Computed values

Compound, Symmetry, System, Functional, Result
AuLi3Na2Sb2, P6_3/mmc, -, DFT-r2SCAN, E_form -0.56 eV atom⁻¹
Fe4Hf3Si4, Immm, treated as non-magnetic, DFT-PBE, volumetric mass density 9.37 g/cm³; atomisation energy per atom 5.85 eV atom⁻¹; N(E_F) 0.94 per eV per atom